{"compound": "Pnma Co2Si(001) on P-4m2 AlInP2(100) [zincblende (110)]", "method": "r²SCAN+rVV10 with HSE06 band edges", "remark": "this method failed a lab check: a barrier's change between two metals on one substrate", "ΦBn [eV]": 1.18, "ΦBp [eV]": 1.01}
{"compound": "Cmcm Zr3AlN(001) on R-3m RbLuS2(0001)", "method": "r²SCAN+rVV10", "shortest distance across the interface [Å]": 3.79, "interfacial dipole shift [eV]": 2.35}
{"compound": "amorphous Mg0.8Al0.2O1.1 on Ge", "method": "dielectric-dependent PBE0", "remark": "a learned potential made the glass; this method failed its lab check", "theoretical band gap of the dielectric [eV]": 6.067}
{"compound": "polar orthorhombic ZrO₂ (100) with a cubic C (100) overlayer", "method": "r²SCAN+rVV10 with HSE06 band edges", "hole barrier from the film into the substrate [eV]": 3.37, "electron barrier from the substrate into the film [eV]": 3.18}
{"compound": "H as an interstitial at the interface of NiSi(212) on Si(001)", "system": "1.69×10¹⁴ per cm²", "method": "r2SCAN", "remark": "a nearly equal site gives another shift; an idealized interface; this method failed its lab check", "electron barrier change due to interface doping, ΦBn(doped) − ΦBn(clean) [eV]": 0.03}
{"compound": "Ta(110) on Mg-ended MgB2(0001) (aluminium diboride structure)", "method": "r²SCAN+rVV10", "interfacial spacing d [Å]": 2.62}
{"compound": "R32 Ni3S2(10-11) on P-3m1 Pr2O2S(01-11)", "method": "r²SCAN+rVV10", "remark": "this method failed a lab check: work of separation", "interfacial work of separation [J m⁻²]": 1.03}
{"compound": "TiPt3 on 4H-SiC(000-1)", "method": "r2SCAN", "specific interfacial energy [J m⁻²]": 1.00}
{"compound": "largely disordered Be₃Sc/amorphous HfSiO₄", "method": "r²SCAN with HSE06 band edges", "remark": "a learned potential made the glass; doubtful", "ΦBp [eV]": 5.055}
{"compound": "Ir(001) on BiOCl(001) (matlockite structure)", "method": "r²SCAN+rVV10", "remark": "this method failed a lab check: a work of adhesion's change between two substrates", "interfacial work of separation [J m⁻²]": 0.65, "Wad (capped at 2γ_metal) [J m⁻²]": 0.65, "Young–Dupré contact angle [°]": 145}
{"compound": "Fm-3m Pd(111) on R-3m GaGeTe(0001)", "method": "r²SCAN+rVV10 with HSE06 band edges", "remark": "this method failed a lab check: a barrier's change between two metals on one substrate", "ΦBn [eV]": 0.60, "ΦBp [eV]": 0.20}
{"compound": "cubic AlP (110) with a cubic Ge (110) overlayer", "method": "r²SCAN+rVV10", "hole barrier from the film into the substrate [eV]": 1.71}
{"compound": "YIn on AlGaN2(000-1)", "method": "r2SCAN", "specific interfacial energy [J m⁻²]": 0.60}
{"compound": "Mg(0001) on Mo-ended Mo3Si(001) (A15 structure)", "method": "r²SCAN+rVV10", "interfacial work of separation [J m⁻²]": 2.24, "Wad (capped at 2γ_metal) [J m⁻²]": 1.33, "Young–Dupré contact angle [°]": 0, "interfacial spacing d [Å]": 1.83}
{"compound": "P63/mmc Na3Sb(10-11) on P21/c HfO2(10-1)", "method": "r²SCAN+rVV10 with HSE06 band edges", "hole barrier from the film into the substrate [eV]": 3.84, "electron barrier from the substrate into the film [eV]": -0.93}
{"compound": "amorphous Ga0.9Al0.1O1.09N0.27 on GaN", "method": "r2SCAN", "remark": "a learned potential made the glass", "density of the insulating layer [g/cc]": 4.904, "electronic contribution to the insulator's dielectric constant": 3.772}
{"compound": "crystalline HfTaC2 on amorphous Al2O3 with 4.5 O/nm² between them", "method": "r²SCAN with HSE06 band edges", "remark": "a learned potential made the glass; doubtful", "ΦBp [eV]": 4.377}
{"compound": "InSe (0001) [P6̄m2] with a rhombohedral MoS₂ (0001) overlayer", "method": "r²SCAN+rVV10 with HSE06 band edges", "hole barrier from the film into the substrate [eV]": 0.15, "electron barrier from the substrate into the film [eV]": 0.46}
{"compound": "2D heterostructure WSeS/PdS₂", "method": "HSE06 with r²SCAN's spin-orbit shift", "theoretical band gap of the bottom layer [eV]": 2.214, "theoretical band gap of the top layer [eV]": 1.904}
{"compound": "Si(001)/NiSi(010) heterointerface with C atoms occupying Si sites", "system": "0.84×10¹⁴ cm⁻²", "method": "r2SCAN", "remark": "another sort of site lies lower; an idealized interface; this method failed its lab check", "segregation energy from bulk Si [eV]": -0.77, "impurity segregation energy (interface minus bulk NiSi) [eV]": -2.66, "electron barrier change due to interface doping, ΦBn(doped) − ΦBn(clean) [eV]": 0.02}
{"compound": "tetragonal AlInAs₂ (100) [zincblende (110)] with a cubic InAs (110) overlayer, lattice match 3", "method": "r²SCAN+rVV10 with dielectric-dependent hybrid r²SCAN band edges", "remark": "this method missed its lab check", "hole barrier from the film into the substrate [eV]": 0.27, "electron barrier from the substrate into the film [eV]": -1.03}
{"compound": "TiO₂ (110) [P4₂/mnm] with an orthorhombic RuAs₂ (101) overlayer", "method": "r²SCAN+rVV10 with HSE06 band edges", "hole barrier from the film into the substrate [eV]": 2.58, "electron barrier from the substrate into the film [eV]": 0.20}
{"compound": "AlGaSb (Al fraction 0.1875)/InAs, (001) orientation, at the in-plane lattice constant of Al₀.₁₈₇₅Ga₀.₈₁₂₅Sb", "method": "HSE06 + spin-orbit coupling", "electron barrier from the first layer into the second layer [eV]": -1.016, "hole barrier from the first layer into the second layer [eV]": 0.469, "theoretical band gap of the first layer [eV]": 0.791, "theoretical band gap of the second layer [eV]": 0.244}
{"compound": "P4/nmm SnO(001) on P63mc InN(11-20)", "method": "r²SCAN+rVV10 with HSE06 band edges", "hole barrier from the film into the substrate [eV]": 1.11, "electron barrier from the substrate into the film [eV]": 0.67}